When Sn5Fe13Th4 in P4/mbm, no. 127 is calculated with r²SCAN, the formation energy is -0.23 eV/atom.